Computed values

| Crystal | Space group | System | Functional | Remark | Result |
|---|---|---|---|---|---|
| an extra Cu atom in silicon-rich hydrogenated amorphous silicon nitride (SiN:H) with 13% H | - | charge 0, mean over cells' lowest sites | DD-PBE0 on r²SCAN geometries | not checked against measurements; the glass is a bond-switching model; the guest binds to a flaw of the glass in some cells | solution energy with a gas-phase Cu atom as reference -1.27 eV |
| organosilicate glass (SiCOH) with one methyl group to each Si (modelled as Si22C22O33H66) | - | one Xe atom, at one cell's lowest site, centred 2.68 Å from the nearest atom of the undisturbed glass, closest contact Xe to H 3.07 Å | rev-vdW-DF2 on r²SCAN+rVV10 geometries | not checked against measurements; the glass is a bond-switching model | solution energy (relative to the free gas, negative if bound) -0.28 eV |
| extra ruthenium atom in organosilicate glass (SiCOH) with one methyl group per three Si | - | charge state -1, E_F at midgap, averaged over the lowest-energy site of each cell | r²SCAN+rVV10 on r²SCAN geometries | not checked against measurements; the glass is a bond-switching model | solution energy relative to bulk Ru 6.12 eV; solution energy with a gas-phase Ru atom as reference -0.55 eV |
| Ru interstitial in a-Y2Si2O7 | - | charge state 0, averaged over the lowest-energy site in each cell | r²SCAN+rVV10 on r²SCAN geometries | not checked against measurements; a learned potential made the glass | solution energy relative to bulk Ru 3.81 eV; solution energy with a gas-phase Ru atom as reference -2.86 eV |
| cubic tungsten mononitride (WN) | No. 221 | fluorine trapped by the nitrogen vacancy, 4 W and 8 N around the F atom, energy to form the vacancy counted, F2 gas as the F source, removed N placed in a pure N reservoir | r²SCAN+rVV10 on rescaled r²SCAN geometries | not checked against measurements | heat of solution without zero-point correction -1.31 eV; solution energy including r2SCAN zero-point energy -1.28 eV |
| non-crystalline HfO2 | - | one H2O molecule, most favorable site in one cell, center to nearest glass atom 2.21 Å before insertion, shortest contact after insertion 1.47 Å for H–O | rev-vdW-DF2 on r²SCAN+rVV10 geometries | not checked against measurements; a learned potential made the glass; bonds of the glass change; for the intact gas, which may also react with the glass | solution energy (relative to the free gas, negative if bound) -0.34 eV |
| interstitial Tl in a-SiN:H with 20 at.% H | - | charge state +3, E_F at midgap, averaged over the lowest-energy site of each cell | r²SCAN | not checked against measurements; the glass is a bond-switching model; the guest binds to a flaw of the glass in some cells | solution energy relative to bulk Tl 4.48 eV; solution energy with a gas-phase Tl atom as reference 2.40 eV |
| TiSi2 | Fddd | Ga on Ti's site | PBEsol on r²SCAN geometries | not checked against measurements | Ga impurity formation energy, referenced to bulk Ga and bulk Ti 3.84 eV |
| porous OSG (SiCOH) with CH3/Si = 2/3 (Si27C18O45H54 cell) | - | one CH4 molecule, at one cell's lowest site, centred 2.9 Å from the nearest atom of the undisturbed glass, closest contacts H to H 2.53 Å and H to H 2.56 Å | rev-vdW-DF2 on r²SCAN+rVV10 geometries | not checked against measurements; the glass is a bond-switching model | solution energy (relative to the free gas, negative if bound) -0.28 eV |
| bridged organosilica glass (SiCOH) with 25% CH2 and 75% O bridges (simulated as Si32C16O48H32) | - | one Ne atom, most favorable site in one cell, center to nearest glass atom 2.75 Å before insertion, shortest contact after insertion 2.76 Å for Ne–H | r²SCAN on r²SCAN+rVV10 geometries | not checked against measurements; the glass is a bond-switching model | solution energy (relative to the free gas, negative if bound) -0.06 eV |
| an extra Na atom in organosilicate glass (SiCOH) with one methyl group to three Si | - | charge +1, Fermi level at mid-gap, mean over cells' lowest sites | r²SCAN+rVV10 on r²SCAN geometries | not checked against measurements; the glass is a bond-switching model | solution energy relative to bulk Na -1.57 eV; solution energy with a gas-phase Na atom as reference -2.70 eV |
| NbB2 | P6/mmm | Cu on B's site | optB86b-vdW on r²SCAN geometries | not checked against measurements | Cu impurity formation energy, referenced to bulk Cu and bulk B 1.42 eV |
| hydrogenated amorphous silicon nitride (SiN:H) with 20% H (modelled as Si44N62H26) | - | one H2O molecule, at one cell's lowest site, centred 2.05 Å from the nearest atom of the undisturbed glass, closest contact H to N 1.86 Å | rev-vdW-DF2 on r²SCAN+rVV10 geometries | not checked against measurements; the glass is a bond-switching model; for the intact gas, which may also react with the glass | solution energy (relative to the free gas, negative if bound) -0.73 eV |
| Mo | Im-3m | Ni on Mo's site | r²SCAN | not checked against measurements | solution energy of Ni relative to bulk Ni 0.99 eV |
| cubic titanium carbide (TiC) | No. 225 | substitutional Si impurity at the C site | RPBE on r²SCAN geometries | not checked against measurements | solution energy of Si relative to bulk Si and diamond 3.18 eV |
| cubic nickel (Ni) | No. 225 | one fluorine atom captured by a single vacancy, ferromagnetic state, 9-fold Ni-coordinated F, including the cost of creating the vacancy, HF as F source and H2 as by-product | r²SCAN on rescaled RPBE geometries | not checked against measurements; this functional tends to overestimate metals' moments | heat of solution without zero-point correction 3.06 eV; dissolution energy with RPBE zero-point correction 2.97 eV |